Relaxed structures from a DFT study of these cases:
- tricarbonyl(trimethylenemethane)ruthenium adsorbed on Si(100)-(2×1), with one H on each dimer atom
- the reaction Si-H* + Ru(tmm)(CO)3 → Si-Ru(CO)3(tmm·H)* (Ru(tmm)(CO)3 = tricarbonyl(trimethylenemethane)ruthenium) on Si(100)-(2×1), with one H on each dimer atom
- the reaction Ru(tmm)(CO)3 → Ru(tmm)(CO)2* + CO (Ru(tmm)(CO)3 = tricarbonyl(trimethylenemethane)ruthenium) on Si(100)-(2×1), with one H on each dimer atom

They can include metastable forms and reference structures, such as a clean host or a free molecule. Learned potentials proposed many of the starting structures, and made any amorphous part.

A slab (C7H30O3RuSi56), relaxed in r2SCAN+rVV10 with the first 32 atoms held:
97
Lattice="10.8715 0 0 0 10.8715 0 0 0 30" pbc="T T F"
H 0.806 0.806 6.006
H 6.239 0.804 6
H 1.912 1.912 6.006
H 7.35 1.914 6
H 3.524 3.524 6.006
H 8.957 3.522 6
H 4.63 4.63 6.006
H 10.068 4.632 6
H 0.804 6.239 6
H 6.242 6.242 6.006
H 1.914 7.35 6
H 7.348 7.348 6.006
H 3.522 8.957 6
H 8.959 8.959 6.006
H 4.632 10.068 6
H 10.066 10.066 6.006
Si 0 0 6.928
Si 5.436 0 6.928
Si 2.718 2.718 6.928
Si 8.154 2.718 6.928
Si 0 5.436 6.928
Si 5.436 5.436 6.928
Si 2.718 8.154 6.928
Si 8.154 8.154 6.928
Si 4.077 1.359 8.287
Si 9.513 1.359 8.287
Si 1.359 4.077 8.287
Si 6.795 4.077 8.287
Si 4.077 6.795 8.287
Si 9.513 6.795 8.287
Si 1.359 9.513 8.287
Si 6.795 9.513 8.287
Si 8.131 0.021 9.646
Si 5.458 2.692 9.643
Si 10.851 2.74 9.642
Si 8.178 5.413 9.64
Si 2.695 5.46 9.646
Si 0.023 8.131 9.644
Si 5.409 8.182 9.643
Si 2.741 10.849 9.644
Si 1.36 1.359 10.918
Si 4.072 4.068 10.917
Si 6.797 6.8 10.907
Si 9.518 9.514 10.923
Si 6.786 1.351 11.085
Si 9.515 4.078 11.077
Si 1.364 6.804 11.087
Si 4.073 9.514 11.089
Si 0.009 0.001 12.241
Si 2.718 2.708 12.242
Si 5.437 5.437 12.211
Si 8.151 8.155 12.232
Si 5.422 0 12.5
Si 8.155 2.711 12.466
Si 0.006 5.436 12.476
Si 2.71 8.172 12.501
Si 9.584 1.283 13.714
Si 1.429 3.996 13.722
Si 6.726 4.15 13.692
Si 4.153 6.712 13.704
Si 9.447 6.873 13.712
Si 6.864 9.432 13.733
Si 3.972 1.418 13.756
Si 1.298 9.631 13.762
Si 0.499 2.204 14.932
Si 4.93 3.238 14.903
Si 3.227 4.928 14.921
Si 7.67 5.918 14.917
Si 5.964 7.602 14.917
Si 10.359 8.669 14.933
Si 8.656 10.368 14.939
Si 2.227 0.512 15.087
H 0.068 2.61 16.306
H 5.323 2.916 16.31
H 2.881 5.299 16.319
H 8.032 5.54 16.317
H 5.608 7.905 16.337
H 10.696 8.285 16.337
H 8.284 10.747 16.336
O 2.693 7.998 16.475
H 5.565 0.701 16.681
C 2.752 9.076 16.847
H 5.242 9.793 16.937
C 5.046 10.811 17.25
Ru 2.779 0.029 17.469
C 2.674 1.937 17.716
O 2.544 3.062 17.867
C 0.983 10.766 18.051
O 10.773 10.692 18.421
H 5.276 2.3 18.495
C 4.74 0.207 18.607
H 4.016 9.107 19.129
C 5.149 1.51 19.234
C 3.94 10.169 19.323
H 6.119 1.353 19.714
H 4.445 1.837 20
H 3.598 10.443 20.313
